Simulation summary

Compound; System; Theory; Remark; net Ru growth per cycle at 300 °C [atoms/nm²]
Ru thermal ALD on Ru(0001) with Ru(TMM)(CO)3 as the precursor and H2O as the co-reactant; doses: 10 Pa for 2 s then 100 Pa for 10 s, with 5 s purges, tmm: trimethylenemethane; a mean-field microkinetic model on optB88-vdW//rev-vdW-DF2 (worse than guessing on published processes); "this model missed its lab check; the model has no sink for the precursor's carbon, so any that stays limits growth; self-limited growth"; 4.8